Compound, Space group, Case, Method, Remark, Result, measured
Ac2HfN2S2, No. 139, -, DFT (PBEsol), doubtful, average ε_∞ 8.719; directionally averaged long-wavelength refractive index 2.953, -
C2Cl4N3P, Cmcm, +0.5% biaxial strain in the (001) plane, HSE06+D3, -, calculated energy gap 4.97 eV, -
Al4NAsSb2, P3m1, -, PET-OMat-S (machine-learned potential), -, ΔE_f -0.13 eV atom⁻¹, -
chalcopyrite silver gallium telluride, -, "+1.5% (001) biaxial strain, out-of-plane dimension fixed", HSE06 hybrid DFT, -, calculated minimum direct band gap 1.089 eV; m_h* (harmonic average over directions) 0.208 mₑ; strain energy 3.840 meV/atom; average in-plane stress (tensile positive) 1.339 GPa, "unstrained AgGaTe2 (chalcopyrite, I-42d): band gap = 1.31 eV (300 K, direct)"
ordered Sn0.8Ge0.2Te, No. 139, -, r2SCAN meta-GGA, doubtful: the gap is so narrow that the bands may be crossed or inverted, calculated energy gap 0.10 eV, -
NbRu2In, No. 225, -, HSE06 hybrid DFT, -, average volume per atom 15.7 A^3/atom, -
C34H44, P-1, -, BEEF-vdW, -, average electron effective mass 5.40 mₑ, -
Ti2PtNiGe2, No. 160, -, DFT-LDA, -, m_h* (harmonic average over directions) 1.042 mₑ, -
Li2PbSnS2Se2, No. 3, "P2 configuration, 44% heteroatomic pairs", HLE16, -, average electron effective mass 0.86 mₑ, -
TaIr2, Cmmm, -3% uniaxial strain along [100], DFT (PBEsol), -, average volume per atom 14.9 A^3/atom, -
Zr3Ru2Si4, No. 12, -, r2SCAN meta-GGA, -, average volume per atom 16.4 A^3/atom, -
BaSbAs, No. 11, uniaxial [001] strain of +0.5%, r2SCAN meta-GGA, -, average volume per atom 32.9 A^3/atom, -